First-principles data

At the r²SCAN level, trigonal MgAl₂Si₂ (P-3m1) shows a ρ of 2.35 g/cm³, an energy above the convex hull of competing phases of 39 meV atom⁻¹, an atomisation energy per atom of 3.67 eV/atom and a density of states at the Fermi level of 0.13 per eV per atom.
According to r²SCAN, the tetragonal Pt₅SiSb(112) surface (P4/mmm) has a surface energy σ of 1.30 J/m2.